DFT results

Ge (germanium), Al–N defect pair (Al_Ge–N_Ge), at the measured lattice, charge -1, spin 1/2, about Cs symmetry, nucleus: Ge with 3 Ge at 2.45 to 2.46 Å, with the most spin
functional: r2SCAN on HSE06 geometries
remark: this charge is never the stable one; the isotropic part lacks core polarization
isotropic ⁷³Ge hyperfine coupling a: -184 MHz
axial ⁷³Ge hyperfine coupling b (A∥ = a + 2b): -19.0 MHz